HfVW [Imma], (010) surface by r2SCAN meta-GGA => surface energy 2.76 J/m2
NaCuMnSe₂ [P3m1], neutral Se vacancy (V(Se)) by r²SCAN+rVV10 => change of the net moment by a vacancy 0.00 μB